DFT results

compound, symmetry, system, method, density of states within about 0.2 eV of the Fermi energy [states/eV per atom]
ZnSbBiO, No. 129, 3 GPa, r2SCAN+D4, 0.266
Si3C2Ge, P3m1, -, PBEsol, 0.222